Calculated properties

compound, system, theory, remark, result
gaseous B(SiH3)Cl2, name: dichloro(silyl)borane, G0W0@ωB97X-D3(BJ)//ωB97X-D3(BJ), not checked against measurements, "binding energy of occupied level 9 (counted from the highest, with levels of like energy grouped) 25.6 eV; binding energy of occupied level 10 (counted from the highest, with levels of like energy grouped) 26.5 eV"
gaseous SiF4(NH3), name: amminetetrafluorosilicon, G0W0@ωB97X-D3(BJ)//ωB97X-D3(BJ), not checked against measurements, "binding energy of occupied level 9 (counted from the highest, with levels of like energy grouped) 20.1 eV; binding energy of occupied level 10 (counted from the highest, with levels of like energy grouped) 30.2 eV; binding energy of occupied level 11 (counted from the highest, with levels of like energy grouped) 36.3 eV; binding energy of occupied level 12 (counted from the highest, with levels of like energy grouped) 37.5 eV"